First-principles data

| Crystal | Symmetry | Method | Unscreened plasma energy of free electrons [eV] | Least unscreened plasma energy over polarisations [eV] | Plasmonic quality −ε1/ε2 at 633 nm | Sunlight absorbed by an opaque piece [%] | Daylight through a 10 nm film [%] | Width of hyperbolic range [eV] |
|---|---|---|---|---|---|---|---|---|
| intermetallic Ag4Au3 | C2/m | r2SCAN | 7.59 | 7.07 | 4.6 | 17 | 56 | 0.00 |